ωB97X-D3(BJ) gives the gas-phase ligand exchange TiBr4 + Si2H6 → TiHBr3 + SiH3SiH2Br a reaction entropy at 298 K and 1 bar of 35.7 J/(mol K) and a zero-point contribution to the reaction enthalpy of -1.7 kJ/mol.

r2SCAN+rVV10 gives wurtzite ZnO containing 25 at.% beryllium relative to total cations ((0001) film, in-plane biaxial strain -1%, a single quasi-random Zn36Be12O48 configuration) (remark: not checked against measurements) a static permittivity perpendicular to c (at fixed strain) of 8.32 and a static permittivity along c (at fixed strain) of 9.64.

LAK on r2SCAN geometries gives an H atom (neighbours In at 1.81 Å (which has 4 O), In at 2.02 Å (5 O); nearest O at 2.61 and 2.71 Å) at interstitial H (charge -1; as H on metal; nearest metals In at 1.8 Å, In at 2.0 Å, Ga at 3.0 Å, Ga at 3.0 Å and In at 3.1 Å) in amorphous InGaZnO4 (a-InGaZnO4) (remark: such values missed their lab check, which had only other elements; a learned potential made the glass; usually not the lowest form at this charge; includes a lasting rearrangement of the glass) a quadrupole coupling C_Q of ²H of 0.058 MHz and a field-gradient asymmetry η of 0.35.

HSE06 (partly with r2SCAN force constants) + T-matrix and Boltzmann transport predicts that a titanium-on-aluminum substitution (TiAl) in cubic AlP (q = +1, without phonon-carrier scattering) (remark: the same calculation in r2SCAN missed its lab check on dopants that give free carriers; the defect's scattering is probably a little low) has a lattice thermal conductivity at 300 K (1e17 defects/cm³) of 105 W/(m K), a lattice thermal conductivity at 300 K (1e18 defects/cm³) of 104 W/(m K), a lattice thermal conductivity at 300 K (1e19 defects/cm³) of 95.2 W/(m K), a lattice thermal conductivity at 300 K (1e20 defects/cm³) of 59.7 W/(m K) and a lattice thermal conductivity at 300 K (1e21 defects/cm³) of 23.1 W/(m K).

RPBE on rescaled r2SCAN geometries predicts that the V_N–O complex in TaN in P-62m (O adjacent to 5 Ta, relative to the defect-free crystal and gas-phase O2, pure N as reservoir for the removed N) (remark: not checked against measurements) has a solution energy (without zero-point energy) of -0.56 eV and a solution energy (with zero-point energy from r2SCAN) of -0.51 eV.

DFT-PBEsol gives rock salt ZnO with Cd on 41.7% of the cation sites (stress-free, one quasi-random Zn28Cd20O48 cell) (remark: the same calculation in r2SCAN+rVV10 missed its lab check) an energy relative to the wurtzite phase of 134.8 meV per formula unit.

harmonic transition-state theory on optB88-vdW//rev-vdW-DF2 predicts that Al(CH3CH(CH2)CH3)2Cl* → Al(CH3CH(CH2)CH3)Cl* + CH3CH(CH2)CH3* on the Al/Ni-terminated NiAl(110) surface (remark: the same calculation in rev-vdW-DF2 missed its lab check on barriers) has a log10 of the forward rate constant in s⁻¹ (200 °C) of 9.3, a log10 of the forward rate constant in s⁻¹ (300 °C) of 9.8, a log10 of the forward rate constant in s⁻¹ (400 °C) of 10.3, a log10 of the backward rate constant in s⁻¹ (300 °C, per site at unit coverages) of 11.1 and a log10 of the reaction probability per collision from the gas (300 °C) of 0.0.

DFT-r2SCAN predicts that an iron-on-gallium substitution adjacent to interstitial hydrogen (Fe_Ga–H_i) in GaN (charge 0, Cs symmetry, local vibrational mode: the 4th highest of 4, mostly of atoms other than the defect's H, in a phonon gap) (remark: its lab check passed, but had no case like this) has a harmonic wavenumber of 497 cm-1, a harmonic wavenumber (D in place of the defect's H) of 486 cm-1 and a harmonic wavenumber (¹⁵N in place of ¹⁴N at an N 1.03 Å from the defect's H) of 485 cm-1.

HSE06 on r2SCAN geometries (VASP) gives Ge replacing B at the coherent twin interface with (111) twin plane in BP in F-43m (rotation twin, charge state +1, relative to the same bulk site on the lower-energy side of the polar boundary) (remark: not checked against measurements; uncertain by about 0.005 eV from the potential step across the fault) a site energy (1.0 Å from the fault's middle towards the anion face, in hexagonal stacking) of -0.080 eV and a site energy (1.6 Å from the fault's middle towards the cation face, in cubic stacking) of 0.013 eV.

ωB97M-V/C-PCM//B3LYP-D4 with no outer waters and a literature proton hydration energy gives the aqueous protolytic equilibrium [Mg(H2O)6]²⁺ ⇄ [Mg(OH)(H2O)5]⁺ + H⁺ (remark: the same calculation in ωB97M-V/SMD missed its lab check) a pKa at 25 °C of 9.3.

r2SCAN+rVV10 gives tetragonal P42/nmc ZrO2 (in-plane cell vectors of the polar phase's (001) plane scaled by -3% biaxial strain, own orientation of lowest energy) a mean Born effective charge of Zr of 5.46 e and a mean Born effective charge of O of -2.73 e.

transition-state theory on optB88-vdW//r2SCAN+rVV10 gives the reaction Ru(EtCp)2 → Ru(EtCp)* + EtCp* (Ru(EtCp)2 = bis(ethylcyclopentadienyl)ruthenium) at a full inhibitor layer of butanal (bound by butanal → C4H7O* + ½ H2; 6.1 per nm²), less one molecule per cell, on clean Co(0001) (supercell area 1.47 nm², p_gas = 10 Pa) (remark: not checked against measurements; from a constrained structure, not a true saddle; the inhibitors move aside, over an unknown barrier; the reference layer relaxed to a lower form; with estimated vibrations) a log10 of the rate constant of the reaction from the adsorbed state in s⁻¹ (250 °C) of -56.4.